Calculated properties

Formula, Symmetry, Case, Method, Remark, Result
TiPtSi2, Pmn21, "(100) surface, 10.0 Å film", MS-B86bl, -, density of states within about 0.2 eV of the Fermi energy 0.457 states/eV per atom
CaHgI2, R-3m, "(11-20) surface, 6.6 Å film", DFT-PBEsol, -, IP 5.45 eV
Bi₃SbSe₃, #11, "arsenic-for-bismuth substitution (next to 1 Sb and 5 Se), site fraction 1/12", DSH, "doubtful: the cells may differ in a second way, such as a distortion that only some of them made, so their differences needn't come from the stated change", calculated widest DOS gap near the Fermi level E_F 0.783 eV; calculated energy gap between occupied and unoccupied states 0.783 eV
NaLa₂TlTe₄, #10, "neutral thallium-site vacancy, pure-element reservoirs, 32-atom supercell", DFT (r2SCAN), -, E_form 1.66 eV